Simulation summary

formula & symmetry & case & theory & result \\
\hline
B2Ca3Ni6Pt & R-3m & - & PBE & largest local spin magnetic moment μ_spin 0.000 μ_B \\
Cd2MgS4Zn & P3m1 & +1% biaxial strain in the (0001) plane & PBEsol & relative change in the (0001) interplanar spacing -0.803 % \\
NbW2Si6 & Fmmm & +1% uniaxial strain along [001] & CHGNet 0.3.0 (machine-learned potential) & strain-induced change in total energy 0.713 meV/atom; axial stress under uniaxial loading (tensile positive) 1.634 GPa \\
HfN7Ta2W4 & C2/m & - & PBE & average W-site bond length (6 nearest neighbors) 2.287 Å \\